Simulation summary

A neutral In-site vacancy (site 3 of 8) in In8P3As2Sb3 (space group Cm, no. 8) (48-atom cell) was studied in r2SCANh (remark: doubtful), where its total spin moment per cell equals 1 Bohr magnetons.
A neutral F vacancy (site 2 of 3) in CsSc2F7 (space group Cmmm) (30-atom cell) was studied in WC, where its total spin moment per cell equals 1 Bohr magnetons and its max. atomic spin moment m_s equals 0.401 Bohr magnetons.
Within r2SCAN, a Ga substitutional on Zn (site 3 of 3) in Zn5S2Se3 (space group Cm, no. 8) (1 in 15) (remark: doubtful: the moment doesn't fit the electron count, so bands are partly filled on this k-mesh) is found to have a total spin moment per cell of 0.889 Bohr magnetons and a max. atomic spin moment m_s of 0.227 Bohr magnetons.
A neutral Ge-site vacancy (site 1 of 4) in SiGe (space group R3, no. 146) (48-atom cell) was studied in HSE06 (remark: doubtful), where its total spin moment per cell equals 0.000 Bohr magnetons and its max. atomic spin moment m_s equals 0.000 Bohr magnetons.